First-principles data

formula, symmetry, system, functional, remark, result
bare m-HfO₂(001) surface, -, "O atom (in CHO2; bonded to C, and to Hf of the surface; one of 2 alike) of reacted HCOOH (split into CHO2 (on Hf) and H (on O)), adsorbed at an areal density of 0.95/nm²", HSE06 ΔSCF on r²SCAN+rVV10 geometries, "not checked against measurements; the surface is metastable, as it has a lower form; other products may be lower", ΔBE(O 1s) vs. O bonded to C in HCOOH(g) -0.54 eV
indium gallium zinc oxide, P2/m, "indium-site hafnium neighboring a gallium vacancy (Hf_{In}–V_{Ga}), with an ordered cation distribution, In sublattice site surrounded by 6 O at 2.19 Å on average, net spin moment 3 μB when the charge is +3 and 2 μB when it is +2", HISS, the same atoms are lower as another defect; the spin is unsure; an unsure charge correction; such values missed their lab check, emission FWHM at 0 K for electron capture in charge state +3 0.50 eV
monoclinic P21/c HfO₂ co-doped with Sc (6.25%) and V (6.25%) on the cation sublattice, -, "fully relaxed, single Hf₂₈Sc₂V₂O₆₄ SQS", HSE06 on r²SCAN+rVV10 geometries, not checked against measurements, "HOMO energy relative to the polar Pca2_1 phase, anion-aligned 0.06 eV; E_CBM − E_CBM(polar Pca21 phase), aligned at the anions 0.05 eV"
"hydroxylated wurtzite ZnO(0001), with 5.6 bridging OH per nm²", -, "surface O atom (bonded to H and Zn, and to In of the adsorbate; donating an H bond to O; 0.6 Å above the adsorbate-free surface's top heavy atom) beside the adsorbed product of the step O-InEt2* + H2O → O-InEt(OH)* + C2H6 (earlier: InEt3 binds at O-H and loses Et as C2H6), coverage 0.92 per nm²", r²SCAN ΔSCF on r²SCAN+rVV10 geometries, "its lab check passed, but had no case like this; the slab has an unscreened polarization field; the slab's own field lowers the top's lines by roughly 0.2 eV against the substrate's; the product may have lower forms", binding energy Eb of the oxygen 1s level with respect to the vacuum level of the surface without adsorbates (calibrated to one measured line) 534.50 eV; O 1s CLS relative to the substrate component 1.23 eV; ΔBE_initial(O 1s) vs. substrate peak 0.23 eV
amorphous Ga-Zn oxide (Ga:Zn = 1:1), -, "Ga atom (bonded to 4 O; 3.83 Å from the defect) at an O vacancy (charge +2; the missing O was bonded to 1 Ga and 3 Zn; nearest metals Ga at 2.2 Å, Zn at 2.7 Å, Zn at 2.8 Å, Zn at 2.8 Å and Zn at 3.1 Å)", HSE06 on r²SCAN geometries, such values missed their lab check; a learned potential made the glass; includes a lasting rearrangement of the glass, NQCC C_Q for Ga-71 19.6 MHz
wurtzite aluminium nitride, P6₃mc, "aluminum-site lithium neighboring a nitrogen vacancy (Li_{Al}–V_{N}), charge +2, spin 1/2, about Cs symmetry, nucleus: N with 4 Al at 1.87 to 1.90 Å, 2.91 Å from the atom with the most spin", DD-PBE0 on HSE06 geometries, -, isotropic hyperfine parameter A_iso of ¹⁴N 2.49 MHz; axial part b of the ¹⁴N hyperfine interaction (A∥ = a_iso + 2b) 2.52 MHz; ¹⁴N NQCC 0.24 MHz; spin density integrated over the atom's Voronoi cell 0.043 electrons
Mo atom inserted into amorphous ZrO₂, -, EF = Eg/2 above the VBM, DFT-r2SCAN, not checked against measurements; a learned potential made the glass, preferred charge state 4 e
the reaction Pt(MeCp)* → Pt(cyclo[C(CH2)CHCHCHCH])* + H* on Pt(111), -, -, harmonic transition-state theory on optB88-vdW//rev-vdW-DF2, "the same calculation in rev-vdW-DF2 missed its lab check on barriers; the barrier may be too low, as DFT didn't follow the whole path", log10 kf(200 °C) in s⁻¹ 5.4; log10 kf(300 °C) in s⁻¹ 6.6; log10 kf(400 °C) in s⁻¹ 7.5
corundum (aluminum(III) oxide), -, "aluminum-site carbon neighboring an oxygen vacancy (C_{Al}–V_{O}), μ_tot(q = +1) = 0 μB, μ_tot(q = 0) = 1 μB, q = 0 in a metastable atomic configuration", DFT-r2SCAN, "one charge is never the lowest (negative U); such barriers missed their lab check, and real ones can be far lower", "Marcus barrier for conduction-band electron capture by the +1 charge state 0.48 eV; height of the crossing point above the initial-state minimum in the configuration coordinate diagram, hole capture at q = 0 0.92 eV; Marcus barrier height for hole trapping at the defect with charge 0 0.79 eV"
amorphous SiO₂ surface with 4.1 OH groups per square nanometer, -, "reaction O-H* + O-BH2* → (O)2BH* + H2 (later ligand exchange; following O-H* + BH3 → O-BH2* + H2; the grafted B is bonded to one O and one OH of the surface), simulation box cross-sectional area: 1.45 nm2", transition-state theory on r²SCAN+rVV10, this method missed its lab check on barriers; one patch of a glass that a learned potential made, barrier-crossing rate constant at 100 °C expressed as log10(k/s⁻¹) 0.6; barrier-crossing rate constant at 200 °C expressed as log10(k/s⁻¹) 3.2; barrier-crossing rate constant at 300 °C expressed as log10(k/s⁻¹) 4.9; barrier-crossing rate constant at 400 °C expressed as log10(k/s⁻¹) 6.1
a-In–Ga–Zn–O with cation ratio In:Ga:Zn = 4:1:1, -, "O atom (bonded to 4 In; 3.13 Å from the defect) at an O vacancy holding one H (charge +1; as H on metal; the missing O was bonded to 4 In; nearest metals In at 2.1 Å, In at 2.2 Å, In at 2.3 Å, In at 2.8 Å and In at 3.8 Å)", HSE06 on r²SCAN geometries, "such values missed their lab check; a learned potential made the glass; the sign means little, as η is near 1", C_Q(¹⁷O) -2.79 MHz
In-Ga-O in the amorphous phase (In:Ga at. ratio 1:5), -, "In atom (bonded to 6 O at 2.13 to 2.32 Å), defect-free quenched configuration #8", LAK on r²SCAN geometries, "such values missed their lab check, which had only other elements; a learned potential made the glass", QCC C_Q for In-115 -137 MHz
"monoclinic Hf₀.₇₅Zr₀.₂₅O₂, space group P21/c, doped with barium (6.25% of cation sites) and containing 3.12% compensating oxygen vacancies", -, "fully relaxed, single Hf₂₃Zr₇Ba₂O₆₂ SQS", DFT-PBEsol, not checked against measurements, pseudocubic short-axis length 5.093 Å; length of the middle pseudocubic axis 5.245 Å; longest pseudocubic lattice constant 5.287 Å
atomic H adsorbed on Ru(0001) precovered with 23.6 B per nm², -, 1.02 nm² cell, optB88-vdW//rev-vdW-DF2, the same calculation in rev-vdW-DF2 missed its lab check on clean surfaces; the layer has a lower arrangement that the search missed; the search may have missed a lower arrangement of the layer, "ΔE_form, H₂(g) reference -0.56 eV; change in adsorption energy relative to the clean surface (positive = weaker binding) 0.00 eV"
VN, P-6m2, "dissolved Ti, rich limits set by the pure elements or spontaneous vacancies, ignoring other compounds", DFT-r2SCAN, this method missed its lab check, "activation energy for V-vacancy-mediated diffusion at equilibrium under V-rich conditions, referenced to the most stable site 6.77 eV; equilibrium activation energy for diffusion by the V vacancy mechanism, relative to its most stable site (N-rich limit) 4.06 eV"
"one Se atom on a free-standing h-BN sheet, one layer thick, with a 21.8° tilt boundary of pentagonal and heptagonal rings containing B–B bonds", -, "after relaxation the defect differs on its two sides, one called upper", rev-vdW-DF2 on r²SCAN+rVV10 geometries, "r2SCAN+rVV10 missed the one such barrier measured; bonds of the sheet break open; the atom probably desorbs more easily than it passes; partly strain, at r2SCAN+rVV10's lattice constant", "penetration barrier from the landing site, approaching from above 5.44 eV; permeation barrier from below, referenced to the landing site 4.44 eV"
S diffusion along the coincidence interface of Rh(111) with TiN(001), -, "matched at 16:11 surface cells, rotated by 4.3°, TiN strained by 2.4% and -0.8%", DFT-PBEsol, the same calculation in r2SCAN missed its lab check; an idealized interface, "Q ∥ [1̄01] (incl. any defect formation) 1.76 eV; Q ∥ [12̄1] (incl. any defect formation) 1.76 eV; activation energy difference relative to bulk diffusion, along the easiest direction -0.74 eV; Qgb,min − Q_bulk + E_seg -2.08 eV"
cubic diindium trioxide, -, "indium-site magnesium neighboring oxygen-site nitrogen (Mg_{In}–N_{O}), charge +2, spin 1, on the In site with 6 O at a mean 2.19 Å, about C1 symmetry, nucleus: O with 4 In at 2.16 to 2.23 Å, 2.84 Å from the atom with the most spin", DFT-HSE06, -, local p-channel spin population (PAW-sphere projection) 0.025 electrons
a-In–Ga–Zn–O with cation ratio In:Ga:Zn = 2:3:1, -, "O atom (bonded to 1 In, 1 Ga and 2 Zn; to 1 Ga and 2 Zn without the defect; 3.22 Å from the defect) at an O vacancy holding two H (charge +2; as one H on metal and a hydroxyl; the missing O was bonded to 2 In and 1 Ga; nearest metals Ga at 1.8 Å, In at 2.1 Å, In at 2.5 Å, Ga at 2.9 Å and Zn at 3.1 Å)", LAK on r²SCAN geometries, such values missed their lab check; a learned potential made the glass, C_Q(¹⁷O) 2.07 MHz
F dopant at the O site of amorphous Ga-Zn-O with cation ratio Ga:Zn = 1:5, -, "EF at the CBM, chemical potentials referenced to ½F₂ and ½O₂", HSE06 (relaxed in HSE06), a learned potential made the glass; not checked against measurements, "σ(E_f) over sites, q = +1 0.36 eV"
AlCpCl adsorbed on Al/Cu-terminated θ-CuAl2(101), -, -, rev-vdW-DF2, -, net charge of the adsorbed species by Bader analysis -0.08 e; ΔΦ upon adsorption (1 adsorbate per 1.41 nm²) -0.30 eV; largest harmonic frequency of the adsorbed species 3143 cm-1
m-zirconium(IV) oxide, -, "oxygen-site carbon neighboring zirconium-site niobium (C_{O}–Nb_{Zr}), charge -2, spin 1/2, on the O site with 4 Zr at a mean 2.21 Å, about C1 symmetry, nucleus: Zr with 6 O at 2.08 to 2.30 Å and 1 C at 2.15 Å, 3.3 Å from the atom with the most spin", r²SCAN on HSE06 geometries, hardly checked against measurements for such a metal; the isotropic part is numerically unsure by about 3 MHz; the isotropic part lacks core polarization; in a test radical the isotropic part was over 25% off the all-electron value, isotropic ⁹¹Zr HFCC 5.47 MHz
cobalt disilicide, Fm3̄m, "randomly distributed substitutional Ar on Co sites, Co-site fraction 17%, overall site fraction 5.8/100, no phonons, direction-averaged", PBEsol + Kubo-Greenwood, "the lattice partly rebuilt itself on relaxing; a cell changed shape, which a film might not allow", electrical resistivity in the T → 0 limit 258 micro-ohm cm; ρ_res/c (c = defect concentration) 45 μΩ cm per % of sites
"N-adsorbed Si(100) (θ = 3.4 N/nm², clean starting surface: p(2×2), buckled dimers)", -, "reaction N(g) → N(surface), periodic surface cell, 1.18 nm² in area", rev-vdW-DF2//r²SCAN+rVV10, "r2SCAN+rVV10 missed its lab check on metals; a rebuilt layer, which a real surface needn't reach", "integral reaction energy at this coverage, averaged from zero coverage -6.45 eV"